First-principles data

Within r²SCAN+rVV10, zinc blende cadmium(II) telluride (gap: HSE06, wavelength: 589, thickness: 500) is found to have a calculated Kane energy of the transition across the least direct gap of 12.16 eV.
La2SeS2 (Pnma) (gap: G0W0, wavelength: 589, thickness: 500) was studied in r²SCAN, where its calculated Kane energy of the transition across the least direct gap equals 0.00 eV.